Calculated properties

## layered LiCoO2 (R-3m)
PBEsol+U results
CBM effective mass: 1.57 m_0